Ti2In in P63/mmc | PBEsol | ρ 6.51 g/cm^3 | energy above the lowest-energy combination of other phases 34 meV/atom | DOS(E$_F$) 1.47 per eV per atom
As$_3$TiV$_4$ in Pnma, orthorhombic | PBEsol | E$_{form}$ -0.61 eV per atom
BaCoGaN2 in P1 | r²SCAN | ρ 5.51 g/cm^3 | energy above the lowest-energy combination of other phases 91 meV/atom | cohesive energy E$_c$ 4.34 eV per atom | DOS(E$_F$) 0.05 per eV per atom
In$_2$Te$_3$ in R3m, rhombohedral | r²SCAN+rVV10 | magnetic moment per atom 0.00 μB per atom
Al$_9$Ge$_7$Mn$_8$ in P4mm, tetragonal | r²SCAN | ρ 5.55 g/cm^3 | energy above the lowest-energy combination of other phases 34 meV/atom | cohesive energy E$_c$ 3.74 eV per atom | DOS(E$_F$) 0.30 per eV per atom
As$_2$GeSe$_5$ in C2, monoclinic | r²SCAN+rVV10 | calculated E$_g$ 0.70 eV
Au$_2$Te$_6$U in P4/nmm, tetragonal | r²SCAN+rVV10 | E$_{form}$ -0.29 eV per atom
Ga$_4$Ni$_8$Ta$_3$V in Pm-3m, cubic | r²SCAN | E$_{form}$ -0.35 eV per atom
beta-MnO2 in P42/mnm | r²SCAN | ρ 5.25 g/cm^3 | cohesive energy E$_c$ 4.98 eV per atom [measured: density 5.043 g/cm³ (polianite (rutile type), X-ray diffraction), cohesive energy 4.4716 eV per atom (tetragonal, 0 K)]
CrSn$_4$Ti$_2$ in P-1, triclinic, non-spin-polarized | r²SCAN | E$_{form}$ -0.07 eV per atom
Fe$_2$MoO$_6$ in Pbcn, orthorhombic | a test of r²SCAN+U's magnetic order (no splitting calculated) (remark: not an altermagnet, but too close in energy to one to be ranked) | mean AM spin splitting at the HSE06 level 0.000 eV
Cs$_2$Mg$_3$Te$_4$ in Ibam, orthorhombic | G0W0@r²SCAN | calculated minimum direct gap minus fundamental gap from G0W0, excluding exciton binding 0.00 eV
BiCaCl$_2$O$_4$P in P-1, triclinic | r²SCAN+rVV10 | mass loss as O$_2$ in the first decomposition step 1.9 %
As$_2$CoRuV$_2$ in P2$_1$/m, monoclinic | r²SCAN | average volume per atom 13.8 Å^3/atom
In$_2$Se$_5$Si in Pc, monoclinic | r²SCAN+rVV10 | calculated E$_g$ 1.31 eV
2H-Se$_2$W in P6$_3$/mmc, hexagonal | HSE06 | calculated E$_g$ 1.50 eV [measured: band gap 1.2 eV (n-type)]